DFT results

r²SCAN predicts that an O atom (bonded to 4 Zn; to 3 Zn without the defect; 3.12 Å from the defect) at interstitial H (charge +1; as a hydroxyl; nearest metals Zn at 2.3 Å, In at 2.5 Å, Zn at 2.7 Å, Zn at 2.7 Å and Zn at 2.8 Å) in amorphous In-Zn oxide (In:Zn = 1:3) (remark: not checked against measurements; a learned potential made the glass; includes a lasting rearrangement of the glass; without the cell's charged background, about 0.2 eV higher per unit of positive charge; with the core hole its sign may differ) has an initial-state O 1s core-level shift (CLS) from the mean O binding energy in the defect-free film of 0.13 eV and an initial-state O 1s core-level binding energy shift relative to the same atom in the defect-free structure of 0.22 eV.
r²SCAN predicts that an O atom (bonded to 1 Ga and 2 Zn; to 1 In, 1 Ga and 2 Zn without the defect; 2.41 Å from the defect) at interstitial H (charge -1; as a hydroxyl; nearest metals Ga at 2.4 Å, Zn at 2.5 Å, Ga at 3.1 Å, Ga at 3.6 Å and Zn at 3.6 Å) in a-InGaZnO$_{4}$ (low density, 5.24 g/cc) (remark: not checked against measurements; a learned potential made the glass; it may ionize in a larger cell; metals trap two of the electrons, and in HSE06 such forms are almost never as stable as charge +1; includes a lasting rearrangement of the glass; without the cell's charged background, about 0.2 eV higher per unit of positive charge; with the core hole its sign may differ) has an initial-state O 1s core-level shift (CLS) from the mean O binding energy in the defect-free film of -1.17 eV and an initial-state O 1s core-level binding energy shift relative to the same atom in the defect-free structure of -0.83 eV.
r²SCAN predicts that polar orthorhombic (Pca21) HfO2 with Ni on 6.25% of the cation sites and compensating vacancies on 3.12% of the O sites (stress-free, one quasi-random Hf30Ni2O62 cell, uniform polarization reversal through the tetragonal structure) (remark: not checked against measurements; the tetragonal structure is distorted) has a polarization reversal barrier of 60.4 meV per formula unit, a ΔE(reversed − initial), same dopant site occupancy of 6.5 meV per formula unit and a spontaneous polarization P$_{s}$ (half the switched charge along c) of 44.5 μC/cm2.
harmonic transition-state theory on optB88-vdW//rev-vdW-DF2 gives the reaction SiH3OCH(CH2N(CH3)2)(CH3)* → SiH2OCH(CH2N(CH3)2)(CH3)* + H* on Ni/Si-terminated NiSi(010) (axes b < a < c) (remark: the same calculation in rev-vdW-DF2 missed its lab check on barriers; it probably has a faster way to split) a log10 of the forward rate coefficient in s⁻¹ at 200 °C of 12.9, a log10 of the forward rate coefficient in s⁻¹ at 300 °C of 12.9, a log10 of the forward rate coefficient in s⁻¹ at 400 °C of 13.0, a log10(k$_{rev}$/s⁻¹) at 300 °C, per site at unit coverages of 6.6 and a log10 of the fraction of gas-phase collisions with the surface that lead to reaction at 300 °C of 0.0.
PBEsol predicts that anatase TiO2 with 2 Nd for Ti and 1 O vacancy in 8 formula units (lowest arrangement found, stress-free) (remark: the same calculation in r2SCAN+rVV10 missed its lab check; the rutile cell is partly reconstructed; the anatase cell is probably only metastable; the anatase cell is partly reconstructed; these methods wrongly put other TiO2 phases below rutile) has a ΔE$_{tot}$ w.r.t. the rutile-type phase of -126.8 meV per formula unit.
rev-vdW-DF2//r²SCAN+rVV10 gives the reaction N(surface) + 3/2 Cl2(g) → 3 Cl(surface) + 1/2 N2(g) on chlorine-modified β-Si$_{3}$N$_{4}$(10$\bar{1}$0), obtained from the clean surface by replacing 0.8 N/nm² with 3 Cl apiece (1.32 nm² surface cell) (remark: not checked against measurements; a rebuilt layer, which a real surface needn't reach) a mean ΔE$_{rxn}$ from zero up to this coverage of -8.92 eV.
HSE06 predicts that the Re_Mo-V_Se defect pair in a free-standing 2H-MoSe$_{2}$ monolayer (remark: a hybrid suits the metal reservoir poorly; not checked against measurements) has a formation energy when neutral (from hcp Re, bcc Mo and solid Se) of 3.83 eV.
RPBE//rev-vdW-DF2 predicts that an adlayer of atomic Br on Si-terminated Mo5Si3(110) (1.01 nm² cell) (remark: not checked against measurements; the surface itself rearranges; at best metastable in rev-vdW-DF2) has a mean formation energy per adsorbate at 10.9 per nm², against Br$_{2}$(g) of -0.50 eV.
r²SCAN ΔSCF gives an O atom (neighbours Zn at 2.01 Å (which has 4 O), Zn at 2.03 Å (4 O), In at 2.14 Å (5 O), In at 2.31 Å (4 O); 2.43 Å from the defect) at an O vacancy (charge 0; the missing O was bonded to 3 In and 1 Ga; nearest metals Ga at 1.6 Å, In at 1.9 Å, In at 2.4 Å, In at 2.4 Å and Ga at 3.5 Å) in amorphous In-Ga-Zn oxide (In:Ga:Zn = 2:1:2) (remark: not checked against measurements; a learned potential made the glass) an O 1s XPS binding energy shift vs. the mean over O atoms in the defect-free film of -0.04 eV.
r²SCAN+rVV10 predicts that one F atom on free-standing pristine monolayer 1H-WS2 (remark: r2SCAN+rVV10 missed the one such barrier measured) has an energy of the penetration transition state with respect to the isolated atom of 2.22 eV and an energy relative to ½ F2 (at the transition state for passing through) of 3.07 eV.
transition-state theory on ωB97M-V//r²SCAN+rVV10 gives triethylaluminium adsorbed on amorphous SiO$_{2}$ film surface with an areal OH density of 4.1/nm² (at a gas pressure of 10 Pa, in a 1.45 nm² simulation cell) (remark: not checked against measurements; one patch of a glass that a learned potential made; the slab has a lower form) a log10(θ) at adsorption-desorption equilibrium for the intact molecule, 250 °C, reactions ignored of -4.9.
r²SCAN+rVV10 predicts that the reaction O-H* + TiCl4 → O-TiCl3* + HCl on Cu$_{2}$O(100) model of the Cu native oxide, with 5.6 bridging OH sites per nm² (1.43 nm² supercell) (remark: this method missed its lab check on barriers; includes a rearrangement of the surface) has a transition-state energy relative to the adsorbed state of 0.57 eV.
r²SCAN-D4/SMD//B3LYP-D4 gives H$_{2}$O$_{2}$-mediated Si–O bond scission in the SiO$_{2}$ model cluster Si(OH)F$_{2}$-OSiH$_{3}$ in water without cleavage of the etchant's O–O bond (associative attack at 1 molar etchant, with 3 more water molecules included explicitly) (remark: this method missed its lab check) a ΔG(separated reactants → product complex) at 25 °C of 41.6 kJ mol⁻¹.
ωB97X-D3(BJ) gives the gas-phase protolysis GaF3 + HI → GaF2I + HF a bond length r(Ga–F) (reactant 1, reacting bond) of 1.73 Å, a Mayer bond order of the reacting Ga-F bond in the first reactant of 1.06, a Hirshfeld atomic charge on gallium in reactant 1 of 0.83 e, an internuclear distance of the reacting H–I bond in the second reactant of 1.61 Å and a Mayer's bond order for the reacting hydrogen-iodine bond in the second-listed reactant of 0.99.
HISS predicts that a Ge•(Si₂Ge) dangling bond near the relaxed Si$_{0.5}$Ge$_{0.5}$(001)/SiO$_{2}$ boundary (0.5 Å into the Si0.5Ge0.5 from interface 2, total charge 0, reaction: Ge• + H2 → Ge-H + H) (remark: one path at one site in one model; the released atom ends up bonded, not free; the same calculation in HSE06 missed its lab check) has a transition-state energy relative to the isolated neutral dangling bond and gas-phase H$_{2}$ of 1.18 eV, a final-state energy on the reaction path, measured from the unreacted neutral dangling bond and isolated H$_{2}$ of -0.07 eV and a reaction energy from isolated reactants to isolated products of 1.16 eV.
B2GP-PLYP-D3(BJ)//ωB97X-D3(BJ) predicts that the gas-phase dissociative electron attachment e⁻ + GeMe3(acac) → GeMe3 + acac⁻ (acac: acetylacetonato) (remark: not checked against measurements) has a thermochemical threshold at 0 K of 0.68 eV.
B2GP-PLYP-D3(BJ)//ωB97X-D3(BJ) gives the gas-phase ion-pair formation e⁻ + RhCp(CO)(NCMe) → RhCp(CO)⁻ + MeCN⁺ + e⁻ (NCMe: acetonitrile) (remark: not checked against measurements) a thermochemical threshold at 0 K of 11.91 eV.
HSE06 (partly with r²SCAN force constants) + T-matrix and Boltzmann transport gives a vacancy on the Sb sublattice of AlSb (defect charge +3, carrier-phonon scattering not included) (remark: the same calculation in r2SCAN missed its lab check on dopants that give free carriers; the defect's scattering is probably a little low; a lower structure may have been missed; this charge state may not be the stable one) a defect density required to reduce the lattice thermal conductivity by 10% at 300 K of 1.4e+18 cm^-3 and a defect density required to reduce the lattice thermal conductivity by 50% at 300 K of 1.6e+19 cm^-3.
r²SCAN+rVV10 gives wurtzite GaN alloyed with In at 33.3% of the cation sites ((0001)-oriented film at -1% biaxial strain, single Ga$_{32}$In$_{16}$N$_{48}$ special quasirandom structure) (remark: not checked against measurements) a thickness coupling coefficient kt² of 2.0 %.
r²SCAN ΔSCF predicts that an O atom (bonded to 2 Si at 1.60 to 1.61 Å with an angle of 146°; 5.0 Å into the amorphous SiO2 from the electrode's outer plane) in a stack of amorphous SiO2 between W(110) electrodes with 1.8 more O per nm² (remark: atoms' shifts narrowly missed their lab check; one small model of the interface; the stack has a lower, rebuilt form; the shift's zero is unsure by a few tenths of an eV) has an O 1s BE shift (reference: mean peak position in amorphous SiO$_{2}$, 3–5.5 Å from the metal) of 0.28 eV.
r²SCAN gives an In atom (bonded to 5 O; 2.65 Å from the defect) at interstitial H (charge +1; as a hydroxyl; nearest metals In at 2.6 Å, In at 2.7 Å, Ga at 2.9 Å, In at 3.0 Å and Ga at 3.1 Å) in amorphous In-Ga-Zn oxide (In:Ga:Zn = 3:1:2) (remark: such values missed their lab check, which had only other elements; a learned potential made the glass) a QCC C_Q for In-115 of -321 MHz and an electric-field-gradient (EFG) asymmetry η of 0.62.
rev-vdW-DF2 predicts that adsorbed Rh(CO)$_{4}$ on Rh(111) with preadsorbed O at 4.0 atoms/nm² (surface cell area 1.01 nm²) (remark: this method missed its lab check on clean surfaces; a ligand is bound by another atom than usual; the layer rearranges into a higher form than its reference, and a lower one may exist; the search may have missed a lower arrangement of the layer) has a reaction energy to form it from solid rhodium and gaseous CH$_{4}$, H$_{2}$O and H$_{2}$ of 5.19 eV and a change in E$_{ads}$ with respect to the pristine surface (positive = less strongly bound) of 0.56 eV.
DD-RSH-CAM gives interstitial Cr in wurtzite GaN in P63mc (remark: a lower state may be missing; this method missed its lab check on levels) a ZPL energy for electron capture by the +3 charge state of 2.05 eV, a relaxation energy for electron capture in charge state +3 of 0.80 eV, a mean phonon energy E$_{ph}$ for capture of an electron by the +3 charge state of 77 meV, a Huang–Rhys factor S (lower bound, electron capture, q = +3) of 10.4, a configuration-coordinate crossing-point barrier for electron capture by the +3 charge state of 0.49 eV and an emission maximum assuming radiative electron capture by a center of charge +3 of 1.25 eV.
r²SCAN+rVV10 predicts that the reaction H(g) → H(surface) on initially bare Ni(110), after adsorbing 23.6 H per nm² (0.68 nm² cell) (remark: this method missed its lab check; its electronic state is in doubt) has a mean ΔE$_{rxn}$ from zero up to this coverage of -2.75 eV.